Simulation summary

* Sc₄GaAl₃N₈ (space group Cm): HSE06 computed largest eigenvalue gap in the neighborhood of the Fermi level 3.814 eV, computed energy gap between occupied and unoccupied states 3.814 eV
* Cd₃Zn₂Se₂Te₃ (space group Cm): HSE06 computed largest eigenvalue gap in the neighborhood of the Fermi level 1.220 eV, computed energy gap between occupied and unoccupied states 1.220 eV
* MgY₂HfO₆ (space group P2₁/c): TM computed largest eigenvalue gap in the neighborhood of the Fermi level 4.900 eV, computed energy gap between occupied and unoccupied states 4.900 eV
* La2ScFeO6 (space group P-1), neutral O vacancy (site 2 of 3), 30-atom cell: r²SCAN+rVV10 (remark: not the ground state) computed largest eigenvalue gap in the neighborhood of the Fermi level 0.741 eV, computed energy gap between occupied and unoccupied states 0.000 eV
* Li2ZnGeSe4 (space group Pc), Pb substituting for Li (site 1 of 2), 1 in 8: PBEsol computed largest eigenvalue gap in the neighborhood of the Fermi level 1.166 eV, computed energy gap between occupied and unoccupied states 0.000 eV [expt.: undoped Li2ZnGeSe4 (monoclinic, Pc): band gap 2.5 eV (approximate value)]
* ordered Mg₀.₂₅Cd₀.₇₅Te (space group Pm): HSE06 computed largest eigenvalue gap in the neighborhood of the Fermi level 1.958 eV, computed energy gap between occupied and unoccupied states 1.958 eV
* Ba₈Sr₄O₁₁N (space group C2): HSE06 (remark: doubtful) computed largest eigenvalue gap in the neighborhood of the Fermi level 2.336 eV
* Tl₂PtCl₅Br (space group I4mm), neutral Hᵢ, 36 atoms/cell: DD-r²SCANH computed largest eigenvalue gap in the neighborhood of the Fermi level 2.780 eV, computed energy gap between occupied and unoccupied states 2.780 eV, net spin magnetisation per cell 1 μ_B, largest on-site spin moment 0.547 μ_B
* willemite (zinc orthosilicate), Mg_Zn (site 2 of 2), 1 out of 12: HISS computed largest eigenvalue gap in the neighborhood of the Fermi level 5.945 eV, computed energy gap between occupied and unoccupied states 5.945 eV [expt.: undoped Zn2SiO4 (willemite, R-3): band gap 5.4 eV]
* wurtz-kesterite Li₂CoSnS₄, neutral Sn_Li (site 1 of 2), 32 atoms/cell: HSE06 computed largest eigenvalue gap in the neighborhood of the Fermi level 1.215 eV, computed energy gap between occupied and unoccupied states 1.215 eV, net spin magnetisation per cell 11 μ_B, largest on-site spin moment 2.581 μ_B [expt.: undoped Li2CoSnS4 (monoclinic, Pc): band gap 2.42 eV]
* In₃Ga₅TeSe₇ (space group P3m1), neutral Vac_In (site 3 of 3), 48 atoms/cell: r²SCAN+D3(BJ) computed largest eigenvalue gap in the neighborhood of the Fermi level 0.558 eV, computed energy gap between occupied and unoccupied states 0.000 eV
* ordered RbCl₀.₇₅Br₀.₂₅ (space group I4/mmm): PBEsol computed largest eigenvalue gap in the neighborhood of the Fermi level 4.630 eV, computed energy gap between occupied and unoccupied states 4.630 eV